{"formula": "Si_Ir at the Σ3 (112)[1-10] STGB in CsCl-type IrAl", "case": "one solute atom per 0.88 nm²", "xc": "DFT-PBEsol", "remark": "not checked against measurements", "energy of the solute at its most stable segregation site minus that on a substitutional site in bulk IrAl [eV]": -1.03}